Simulation summary

* VIr3 (Pm-3m): HISS N(E) within ~0.4 eV of EF 0.316 states/eV per atom
* TiTaPt2Al4 (Pmm2), neutral Ta_Al (site 2 of 4), calculated in a cell of 32 atoms: GGA-PBEsol N(E) within ~0.4 eV of EF 0.650 states/eV per atom
* YFe4As2 (P42/mnm), Ge substituting for As, 1 in 8: SOGGA N(E) within ~0.4 eV of EF 0.964 states/eV per atom, spin polarization near the Fermi level -37.54 %, largest local magnetic moment (spin contribution) 2.311 μB
* NbW3S3Se5 (P3m1), neutral Nb_W (site 3 of 3), calculated in a cell of 36 atoms: HSE N(E) within ~0.4 eV of EF 0.283 states/eV per atom
* Zr2B (R3m), neutral V_Zr (site 2 of 4), calculated in a cell of 24 atoms: LDA N(E) within ~0.4 eV of EF 0.862 states/eV per atom
* La4SbTe7 (P-4m2), Se_Te (site 2 of 5), substituted fraction x = 1/14: r2SCAN+SOC (remark: doubtful) N(E) within ~0.4 eV of EF 0.174 states/eV per atom
* trinickel silicide (Pm-3m), Mg_Si, substituted fraction x = 1/8: r²SCAN N(E) within ~0.4 eV of EF 0.733 states/eV per atom
* beta-molybdenum diboride (R-3m), Ag_Mo, substituted fraction x = 1/8: GGA-PBEsol N(E) within ~0.4 eV of EF 0.321 states/eV per atom
* Ti3Sn (Pm-3m), Sc_Ti, 8.33% Sc-doped: GGA-PBEsol N(E) within ~0.4 eV of EF 1.446 states/eV per atom
* YGaAl2 (P4/mmm), Pb substituting for Al, 1 in 16: r2SCAN+SOC N(E) within ~0.4 eV of EF 0.336 states/eV per atom
* MgSn2 (R32), neutral V_Sn (next to 6 Mg and 6 Sn), calculated in a cell of 24 atoms: LDA (remark: doubtful) N(E) within ~0.4 eV of EF 0.472 states/eV per atom
* Sc6Bi3SbTe2 (C2): SOGGA N(E) within ~0.4 eV of EF 0.490 states/eV per atom
* NaPt3O4 (Pm-3n), N_O, substituted fraction x = 1/16: HSE N(E) within ~0.4 eV of EF 0.175 states/eV per atom
* Pd7ZnAs2Te2 (I4/mmm), neutral Te_As, calculated in a cell of 24 atoms: HSE N(E) within ~0.4 eV of EF 0.304 states/eV per atom
* Ti5Te4 (I4/m), Ga substituting for Ti (12-fold site), 1 in 15: GAM N(E) within ~0.4 eV of EF 0.770 states/eV per atom
* Zr2TiMo3N6 (P312), C_N, substituted fraction x = 1/18: r²SCAN (remark: doubtful: the cells may differ in a second way, such as a distortion that only some of them made, so their differences needn't come from the stated change) N(E) within ~0.4 eV of EF 0.292 states/eV per atom